Task: estimate the r2SCAN+rVV10 result for the reaction Ge-Se + H2 → Ge-H + H-Se of one molecule with one Ge-Se bond in amorphous phase of GeSe₂ (at one 2.53 Å bond picked for a low transition state, with the attacked Ge bonded to 3 Se, and the leaving Se to 2 Ge at an angle of 89° to the bond, with the molecule beside it, before it reacts) (remark: a learned potential made the glass).
Answer: interatomic distance from the attacked Ge center to the leaving-group Se 2.55 Å, separation between the Ge under attack and the incoming molecule's attacking H 3.81 Å, internuclear distance r between the attacking and transferred H atoms of the molecule 0.75 Å and distance d(Se–H) between the leaving and transferred atoms 2.75 Å